Computed values

According to r2SCAN-D4//ωB97X-D3(BJ), the reactant complex of the gas-phase reaction Hf(CH3O)3Cp + SiH(NH2)3 → HfH(CH3O)3 + Si(NH2)3(cyclo[CHCHCHCHCH]) (singlet; second reactant: a molecular model of a hydride on nitride; surface modeled: silicon nitride) (remark: not checked against measurements) has a relative enthalpy at 298 K (vs. separated reactants) of -36.0 kJ mol⁻¹.

At the ωB97X-D3(BJ) level, gaseous ZnH(NHtBu)⁻ (doublet, anion of: (tert-butylamido)hydridozinc) (remark: the ion is at best metastable) shows a ZPE correction of 3.860 eV.

According to ωB97M-V//r2SCAN+rVV10, atomic O adsorbed on bare In0.5Ga0.5As(110) (coverage 0.69 per nm²) (remark: the same calculation in r2SCAN+rVV10 missed its lab check; the alloy is an ordered stand-in; a bond of the surface opens) has an energy of adsorption, negative when adsorption is favorable of -4.48 eV and an adsorption energy E<sub>ads</sub>, with ½ E(O<sub>2</sub>) as the adsorbate reference of -1.81 eV.

According to r2SCAN ΔSCF on r2SCAN+rVV10 geometries, an O atom (bonded to C; one of 4 alike) of intact adsorbed Cr(CO)6 on clean NiAl(110) (at a coverage of 1.08/nm²) (remark: not checked against measurements; at best metastable, as a reacted form is lower; a charge-transfer final state, so the main line may lie higher) has a BE(O 1s) + Φ(adsorbate-free surface) − BE(O 1s, O bonded to C in Cr(CO)<sub>6</sub> gas) of -2.00 eV and a final-state component ΔE<sub>final</sub> of the O 1s shift from O bonded to C in Cr(CO)<sub>6</sub> gas, after addition of the work function of the surface without adsorbate of -2.12 eV.

According to binary-encounter-Bethe (BEB) theory on Hartree-Fock orbitals with an ωB97M-V threshold, gaseous CuF(OH) (name: fluoro(hydroxo)copper) (remark: not checked against measurements; Hartree-Fock's electronic state may differ from DFT's) has a rate coefficient for ionization by electron impact (Maxwell–Boltzmann distribution, k_BT_e = 2 eV) of 4.3e-17 m³/s, a rate coefficient for ionization by electron impact (Maxwell–Boltzmann distribution, k_BT_e = 3 eV) of 4.7e-16 m³/s, a rate coefficient for ionization by electron impact (Maxwell–Boltzmann distribution, k_BT_e = 5 eV) of 4e-15 m³/s and a rate coefficient for ionization by electron impact (Maxwell–Boltzmann distribution, k_BT_e = 10 eV) of 2.7e-14 m³/s.

At the RPBE//rev-vdW-DF2 level, Mo(NH<sub>2</sub>)Cl<sub>5</sub> adsorbed on the Mo/N-terminated (001) surface of β-Mo<sub>2</sub>N (remark: the same calculation in rev-vdW-DF2 missed its lab check) shows a reaction energy to form it from solid molybdenum and gaseous HCl, NH<sub>3</sub> and H<sub>2</sub> of -3.76 eV.

At the r2SCAN+rVV10 level, the band of the Si-Si stretch of Si bonded to two Cl and two Si (mixed with the motion of the slab's own bonds; the lower in wavenumber of 2 such; one mode per cell) at the reacting site after the step SiCl2(g) → SiCl2* (at the two atoms of one dimer (bare Si and bare Si)) on Si(001)-2×1 surface without adsorbates (slab model with a cell area of 2.4 nm²) (remark: the product may have lower forms; less sure, as it couples to atoms that were held) shows a weight of the assigned motion in the band of 65 %.

According to HSE06 on r2SCAN+rVV10 geometries, Mo in place of Nb at the 180° domain wall on (11-20) in R3c LiNbO3 (the Y wall, charge +1, defect at (0.5, 0.5, 0.5) of the non-polar parent's rhombohedral cell, one defect per 82 Å² of wall) (remark: not checked against measurements; uncorrected for its images' field, which can attract the wall) has an easier-direction activation barrier for a domain-wall step across the defect of 0.217 eV, a ΔE‡ of the domain-wall step through the defect, harder direction of 0.217 eV, an overall activation energy for the domain wall to cross the defect, easier direction of 0.337 eV and a maximum cumulative energy rise as the domain wall passes the defect, harder direction of 0.338 eV.